With DFT-HSE06, we obtain for cubic CaSnF6 [Fm-3m, no. 225] a computed least direct gap of 8.10 eV, a computed band gap with spin-orbit coupling of 8.09 eV and a computed least direct gap with spin-orbit coupling of 8.09 eV.

With DFT-r2SCAN, we obtain for La4N2S [C2/m] an interband ε2 (3 eV) of 4.8 and an interband ε2 (5 eV) of 7.8.

With DFT-r2SCAN, we obtain for Y3HfP4 [Cmmm] a mean Bader basin volume (Y) of 14.7 Å³, a mean Bader basin volume (Hf) of 14.0 Å³ and a mean Bader basin volume (P) of 28.2 Å³.

Calculations on Pb2(CN2)Br2 [C2/m] with DFT-HSE06 yield a computed least direct gap of 3.16 eV, a computed band gap with spin-orbit coupling of 2.78 eV and a computed least direct gap with spin-orbit coupling of 2.84 eV.

Calculations on triclinic KYb(SO4)2 [P-1, no. 2] with DFT-r2SCAN yield an electron density of states mass of 12 m_e, an effective density of conduction states at 300 K of 1.1e+21 per cm³, a distance to the next conduction band of its spin of 0.00 eV, a hole mass of 9.7 m_e, a hole density of states mass of 7.7 m_e and an effective density of valence states at 300 K of 5.4e+20 per cm³.

Calculations on PtCu [P-6m2] with DFT-r2SCAN yield a nearest neighbours (Pt–Cu) of 2.66 Å.

Calculations on tetragonal Fe4PdPt5 [P4/mmm, no. 123] with DFT-r2SCAN (remark: metallic, and in good metals electrons carry most of the heat) yield a bulk over shear modulus of 2.62, a longitudinal sound speed of 4.64 km/s, a transverse sound speed of 2.33 km/s, a mean sound speed of 2.62 km/s, a Debye temperature of 322 K and a minimum lattice thermal conductivity of 0.88 W/(m K).

With DFT-r2SCAN, we obtain for monoclinic Sc3Hf4N8 [C2/m, no. 12] an absorption of a small sphere in water (400 to 700 nm) of 5.1 μm²/μm³ and an absorption of a small sphere in water (700 to 1350 nm) of 19 μm²/μm³.

Calculations on orthorhombic HfVFe [Imma, no. 74] with DFT-r2SCAN yield a resistivity times mean free path along worst axis of 14.2 ×10⁻¹⁶ Ω m² and a spin polarisation of current of -9 %.

With DFT-r2SCAN, we obtain for tetragonal AgCuAsS4 [I-4, no. 82] a nearest neighbours (As–S) of 2.19 Å, a nearest neighbours (Cu–S) of 2.26 Å and a nearest neighbours (Ag–S) of 2.52 Å.

With r2SCAN+rVV10, we obtain for tetragonal La8BiSb5 [I-4, no. 82] a nearest neighbours (La–Sb) of 3.21 Å and a nearest neighbours (La–Bi) of 3.28 Å.

With DFT-r2SCAN, we obtain for monoclinic Sr3Cu2Si2 [C2/m, no. 12] (remark: metallic, and in good metals electrons carry most of the heat) a bulk over shear modulus of 1.99, a longitudinal sound speed of 4.17 km/s, a transverse sound speed of 2.29 km/s, a mean sound speed of 2.55 km/s, a Debye temperature of 257 K and a minimum lattice thermal conductivity of 0.56 W/(m K).

With r2SCAN+U, we obtain for monoclinic Nb9MoO25 [C2, no. 5] a volume of 13.8 Å³/atom.

Calculations on rhombohedral Co5AlO8 [R-3m, no. 166] with r2SCAN+U shifted to the HSE06 gap yield an onset of direct absorption at 1 per μm of 3.49 eV, a computed onset above band gap of 0.12 eV, an onset of direct absorption at 10 per μm of 3.66 eV, a direct absorption at 589 nm of 0.00 per μm and an efficiency of an ideal solar cell 0.5 μm thick by direct absorption of 1.3 %.

Calculations on hexagonal RbLuO2 [P63/mmc, no. 194] with DFT-r2SCAN yield an electrons per atom (filled shells, Rb 4p) of 5.9, a band centre from the valence band top (filled shells, Rb 4p) of -10.37 eV, an electrons per atom (filled shells, Lu 5d) of 1.3, a band centre from the valence band top (filled shells, Lu 5d) of -2.15 eV, an electrons per atom (filled shells, Lu 4f) of 14 and a band centre from the valence band top (filled shells, Lu 4f) of -1.73 eV.

Calculations on rhombohedral Li3Ce3USe8 [R-3m, no. 166] with r2SCAN+rVV10 yield an electrons per atom (filled shells, Se 4p) of 4.7 and a band centre from the valence band top (filled shells, Se 4p) of -2.83 eV.